Calculated properties

monoclinic RuBiSb in P21/c, (010)-oriented surface, 6.8 Å slab by GGA-PBEsol → surface energy 1.1 J/m²
tetragonal SrCu4Sn2 in I4/mcm, (101)-oriented surface, 5.6 Å slab by r²SCAN → surface energy 0.9 J/m²
tetragonal YCu4 in I4/mmm, (001)-oriented surface, 6.7 Å slab by LDA (remark: doubtful: it includes the strain energy of another functional's geometry) → surface energy 1.4 J/m²
hexagonal Fr3OI in P63/mmc, (10-10)-oriented surface, 7.0 Å slab by PET-MAD-S 1.6 (machine-learned potential) → surface energy 0.1 J/m²